Calculated properties

compound; symmetry; theory; mean Bader atomic volume of silicon [Å^3]; mean Bader atomic volume of oxygen [Å^3]; mean Bader atomic volume of chlorine [Å^3]
triclinic SiOCl2; P-1; r2SCAN+rVV10; 3.3; 17.5; 33.3